| Formula | Symmetry | Method | Formation energy [eV per atom] |
|---|---|---|---|
| monoclinic BaBiO3 | C2/m | SevenNet-0 (machine-learned potential) | -1.87 |